Calculated properties

At the DFT-r2SCAN level, an O atom (neighbours Ga at 1.83 Å (which has 4 O), Zn at 2.03 Å (4 O), Zn at 2.03 Å (4 O), Zn at 2.22 Å (3 O); 2.85 Å from the defect) at interstitial H (charge -1; as H on metal; nearest metals Zn at 1.6 Å, Zn at 2.6 Å, Ga at 2.7 Å, Zn at 3.1 Å and In at 3.1 Å) in InGaZnO4 in a low-density amorphous state at 5.24 g/cm³ (remark: not checked against measurements; a learned potential made the glass; usually not the lowest form at this charge; without the cell's charged background, about 0.2 eV higher per unit of positive charge; with the core hole its sign may differ) shows an initial-state chemical shift of the O 1s binding energy from its mean in the defect-free film of 0.27 eV and a defect-induced initial-state shift in the O 1s binding energy of the same atom of -0.32 eV.
At the DFT-r2SCAN level, an O atom (neighbours Ga at 1.98 Å (which has 4 O), In at 2.12 Å (5 O), Zn at 2.15 Å (5 O), In at 2.19 Å (6 O); 3.67 Å from the defect) at interstitial H (charge -1; as H on metal; nearest metals Ga at 1.8 Å, In at 2.0 Å, Zn at 2.5 Å, In at 3.1 Å and Ga at 3.2 Å) in amorphous In-Ga-Zn oxide (In:Ga:Zn = 2:1:1) (remark: not checked against measurements; a learned potential made the glass; usually not the lowest form at this charge; without the cell's charged background, about 0.2 eV higher per unit of positive charge; with the core hole its sign may differ) shows an initial-state chemical shift of the O 1s binding energy from its mean in the defect-free film of 0.02 eV and a defect-induced initial-state shift in the O 1s binding energy of the same atom of -0.48 eV.